Simulation summary

MnCoAs2 [P-3m1] by r2SCAN meta-GGA → mean atomic volume 15.4 Å³/atom
monoclinic Nd₅NSe₄ [P2₁/m] by r2SCAN meta-GGA → mean atomic volume 24.7 Å³/atom
trigonal K₂Na₄Sr₁₂O₁₅ [P3̄m1] by vdW-DF-cx → mean atomic volume 17.3 Å³/atom
rhombohedral GdCd₇Zn₈SbTe₇Se₈ [R3m] by r2SCAN+rVV10 → mean atomic volume 28.6 Å³/atom
monoclinic Co₃Ni₃Pt₈ [C2/m] by r2SCAN meta-GGA → mean atomic volume 13.7 Å³/atom
tetragonal RbSrMg₂Sn₂ [P4/nmm] by r2SCAN+rVV10 → mean atomic volume 32.2 Å³/atom
triclinic Li₂Mo₃Se₃S [P1] by r2SCAN+rVV10 → mean atomic volume 18.0 Å³/atom
trigonal KSc₂Ta₃O₂N₃ [P3m1] by r2SCAN meta-GGA → mean atomic volume 12.3 Å³/atom
hexagonal Pd₃Pt₃Pb₂Si [P6̄2m] by r2SCAN meta-GGA → mean atomic volume 17.2 Å³/atom
BiTe2 [C2/m] by r2SCAN+D4 → mean atomic volume 35.6 Å³/atom
triclinic La₆Zn₄O₁₃ [P1] by r2SCAN+U → mean atomic volume 14.1 Å³/atom
trigonal HfPbB [P3̄m1] by revTPSS → mean atomic volume 17.6 Å³/atom
orthorhombic USeS [Pnma] by r2SCAN meta-GGA → mean atomic volume 22.3 Å³/atom
orthorhombic NaVB₂O₆ [Cmc2₁] by r2SCAN meta-GGA → mean atomic volume 15.1 Å³/atom
rhombohedral Rb₄Bi₂Si₂O₇(CO₃)₂ [R3̄] by r2SCAN+rVV10 → mean atomic volume 15.8 Å³/atom
tetragonal Sr₂TeF₂ [I4/mmm] by r2SCAN meta-GGA → mean atomic volume 22.8 Å³/atom
tetragonal Sc₅Ni₂Sb [I4/mcm] by r2SCAN meta-GGA → mean atomic volume 19.8 Å³/atom
rhombohedral Ga₃Al₂O₆(AsO₄) [R3̄] by r2SCAN+rVV10 → mean atomic volume 9.9 Å³/atom
Rb2ZnSiSe4 [I-42m] by r2SCAN+rVV10 → mean atomic volume 27.2 Å³/atom
trigonal Zr₂₅Te₄₈ [P3] by r2SCAN meta-GGA → mean atomic volume 31.9 Å³/atom
CaPbGeO4 [Pnma] by GGA-PBEsol → mean atomic volume 15.8 Å³/atom
monoclinic BeGe₂₀Si₁₀N₄₀ [Pm] by r2SCAN meta-GGA → mean atomic volume 11.5 Å³/atom
tetragonal Mg₂₂SnTe₂₄ [P4̄2m] by r2SCAN+rVV10 → mean atomic volume 33.7 Å³/atom
CaPb3Ru4O14 [R-3m] by r2SCAN meta-GGA → mean atomic volume 12.3 Å³/atom
rhombohedral Rb₄MgW₂O₆F₆ [R3̄m] by r2SCAN meta-GGA → mean atomic volume 15.1 Å³/atom
trigonal Hf₂N₂Se [P3̄m1] by HSE06 hybrid DFT → mean atomic volume 15.0 Å³/atom
Ba3HfO5 [P4/ncc] by r2SCAN meta-GGA → mean atomic volume 19.6 Å³/atom
orthorhombic SrAg₂GeSe₄ [I222] by r2SCAN+rVV10 → mean atomic volume 25.1 Å³/atom
Ni2CuAl3 [Cmmm] by r2SCAN meta-GGA → mean atomic volume 12.1 Å³/atom
orthorhombic ZnAl₂GeN₄ [Pmn2₁] by r2SCAN meta-GGA → mean atomic volume 10.9 Å³/atom
hexagonal ThCoGe [P6₃/mmc] by r2SCAN meta-GGA → mean atomic volume 19.9 Å³/atom
tetragonal Ca₄CdO₅ [I4/mmm] by r2SCAN meta-GGA → mean atomic volume 13.6 Å³/atom